Computed values

Experiment gives SnS (orthorhombic, Pnma) a hole mass of 0.95 m_e (density-of-states). rSCAN gives stannous sulfide (SnS) [P2_1/m] a directionally averaged hole effective mass (harmonic mean) of 0.166 m₀.

DFT (LDA) predicts that WMn2Al [P4/mmm] (at the lattice parameters of WMn2In) has an orbital part of the moment on the most strongly magnetic element of 0.032 μ_B.